(110)-oriented TiRuPtAl surface (P4mm, no. 99), 4.4 Å thick film / r2SCAN+D3(BJ) / work function: 4.7 eV
Ag$_3$AuO$_4$ (P$\bar{1}$, no. 2) / PBEsol (remark: doubtful: it relaxed to a cell whose proportions differ from the given one's by over 8%) / density of states within about 0.4 eV of the Fermi level: 0.352 states/eV per atom / energy of mixing from AuO and AgO in the C2/c structure: -6.382 meV/atom